DFT results

Calculations on tetragonal Ir2LaSi2 (I4/mmm, #139) with r²SCAN yield a D_calc of 10.90 g/cm^3, an E_compound − E_competing phases of -87 meV atom⁻¹, an E_coh of 6.63 eV per atom and a DOS(EF) of 0.31 per eV per atom.

With r²SCAN, we obtain for orthorhombic AlBBeTi2 (Immm, #71) a D_calc of 3.88 g/cm^3, an E_compound − E_competing phases of 19 meV atom⁻¹, an E_coh of 5.16 eV per atom and a DOS(EF) of 0.36 per eV per atom.

Calculations on A15 RhV3 with r²SCAN yield a D_calc of 7.94 g/cm^3, an E_compound − E_competing phases of -57 meV atom⁻¹, an E_coh of 5.23 eV per atom and a DOS(EF) of 0.50 per eV per atom.

Calculations on Hg2IBr3 (C2) with r²SCAN+rVV10 yield a D_calc of 6.16 g/cm^3, an E_compound − E_competing phases of 38 meV atom⁻¹ and an E_coh of 1.68 eV per atom.

With r²SCAN, we obtain for hexagonal ReTc3 (P63/mmc, #194) a D_calc of 13.91 g/cm^3, an E_compound − E_competing phases of 4 meV atom⁻¹, an E_coh of 6.58 eV per atom and a DOS(EF) of 0.90 per eV per atom.

Calculations on orthorhombic Li2MgSe4Sn (Pmn21, #31) with r²SCAN+rVV10 yield a D_calc of 3.87 g/cm^3, an E_compound − E_competing phases of -9 meV atom⁻¹ and an E_coh of 3.50 eV per atom. Experiment gives Li2MgSe4Sn (orthorhombic) a density of 3.867 g/cm³ (calculated from X-ray cell).

With r²SCAN+rVV10, we obtain for monoclinic BNa3P2 (P21/c, #14) a D_calc of 1.75 g/cm^3, an E_compound − E_competing phases of 26 meV atom⁻¹ and an E_coh of 3.25 eV per atom. Experimentally, it has a density of 1.696 g/cm³ (monoclinic, single crystal, X-ray density).

With r²SCAN, we obtain for ZrPtBi (F-43m) a D_calc of 11.66 g/cm^3, an E_compound − E_competing phases of 179 meV atom⁻¹, an E_coh of 5.18 eV per atom and a DOS(EF) of 1.21 per eV per atom.